Compound, Space group, Method, Mean electron mass [m_e]
C₃H₈ClNO₄, P2₁/c, r²SCAN+rVV10, 1.30
CaCd₃C₄O₁₂, R32, DFT (r2SCAN), 0.69
C₄H₂O₄Pb, P2₁/c, r²SCAN+rVV10, 3.00
MgLaGeBr, R-3m, r²SCAN+rVV10, 0.61
HfCl₄ (hafnium(IV) chloride), P2/c, r²SCAN+rVV10, 3.30
In₃Na₃GeO₈, R-3m, DFT (r2SCAN), 0.33
ordered Rb₀.₂₅Na₀.₅Li₀.₂₅H, Cmcm, DFT (r2SCAN), 0.63
LaSF (lanthanum fluoride sulfide), Pnma, DFT (r2SCAN), 1.80
CrRbCs₂Cl₆, Fm-3m, r²SCAN+U+rVV10, 15.00
InZrF5, C2/c, DFT (r2SCAN), 4.20
AlGaCu₂Sr₂O₇, Ima2, DFT (r2SCAN), 4.00
CoYBa₂O₅, P2₁/c, r²SCAN+U, 22.00